Computed values

| formula | symmetry | system | functional | density of electronic states g(E) within roughly 0.2 eV on either side of the Fermi level [states/eV per atom] |
|---|---|---|---|---|
| Sc2Rh4Zn2B (scandium rhodium zinc boride) | I4/mmm, no. 139 | - | LDA | 0.419 |
| intermetallic MgLa2Cu3Al4 | P-4m2, no. 115 | (100) biaxial strain, ε = -1.2% | HSE | 0.508 |